First-principles data

## orthorhombic TaV2Ni (space group Ama2)
SOGGA results
enthalpy of formation: -0.10 eV per atom

## tetragonal PdAuAgCu (space group P4mm)
DFT (PBEsol) results
enthalpy of formation: -0.08 eV per atom

## TaW3S4Se4 (space group Cm)
r2SCAN+D3(BJ) results
enthalpy of formation: -0.87 eV per atom

## AgBi2Se3Cl (space group P21/m)
DFT-LDA results
remark: doubtful: it includes the strain energy of another functional's geometry
enthalpy of formation: -0.46 eV per atom

## rhombohedral Cd2HgO3 (space group R-3m)
MACE-MPA-0 (machine-learned potential) results
enthalpy of formation: -0.94 eV per atom

## rhombohedral NaInSe2 (space group R-3m)
PET-MAD-S 1.6 (machine-learned potential) results
enthalpy of formation: -1.02 eV per atom

## trigonal Ru4RhNi (space group P3m1)
r2SCAN+rVV10 results
remark: doubtful: it includes the strain energy of another functional's geometry
enthalpy of formation: 0.07 eV per atom

## monoclinic Ga5N3As2 (space group C2)
HSE06 hybrid DFT results
enthalpy of formation: -0.31 eV per atom